Simulation summary

Formula	Space group	Functional	Refractive index anisotropy (Δn)	n
Li2Si3O7	Pbcm	r²SCAN, of the electrons alone, at long wavelengths	0.012	1.541
RbTa(AsO4)2	P-3m1	HSE06, of the electrons alone, at long wavelengths	0.075	1.637